Computed values

| crystal | system | functional | remark | ¹⁷O quadrupole coupling constant (C_Q) [MHz] |
|---|---|---|---|---|
| a-InGaZnO₄ obtained at a quenching rate of 3 K ps⁻¹ | O atom (bonded to 1 In, 1 Ga and 1 Zn; to 2 In, 1 Ga and 1 Zn without the defect; 3.70 Å from the defect) at interstitial H (charge -1; as a hydroxyl; nearest metals Ga at 2.4 Å, In at 2.6 Å, Ga at 2.7 Å, Ga at 2.9 Å and Zn at 3.1 Å) | LAK on r2SCAN geometries | such values missed their lab check; a learned potential made the glass; metals trap two of the electrons, and in HSE06 such forms are almost never as stable as charge +1 | -2.90 |